DFT results

A Ru_i center in MgZn3Se4 (space group P-43m) (ordered alloy) was studied in r2SCAN with HSE06 band edges (remark: a lower state may be missing), where its zero-phonon energy for electron capture at a centre of charge +2 equals 1.56 eV, its Franck-Condon shift dFC for capture of an electron by a center of charge +2 equals 0.43 eV, its average phonon energy for electron capture in charge state +2 equals 20 meV, its S (Huang–Rhys, lower bound) for e⁻ capture at q = +2 equals 21.6, its classical energy barrier to non-radiative electron capture by the defect in charge state +2 equals 0.73 eV and its emission FWHM at 300 K for electron capture in charge state +2 equals 0.36 eV.